{"formula": "amorphous SiBCN with 8 at.% H (Si28B24N54C8H10 model)", "case": "reaction B-N + H2 → B-H + H-N of one molecule with one B-N bond, at one 1.49 Å bond picked as typical, with the attacked B bonded to 2 N and 1 C, and the leaving N to 1 B and 2 Si at angles of 104° and 129° to the bond, in the product", "xc": "r²SCAN+rVV10", "remark": "the glass is a bond-switching model", "distance from the attacked B to the leaving N [Å]": 2.68, "distance from the attacked B to the molecule's attacking H [Å]": 1.20, "distance from the molecule's attacking H to the transferred H [Å]": 2.07, "distance from the leaving N to the transferred H [Å]": 1.02}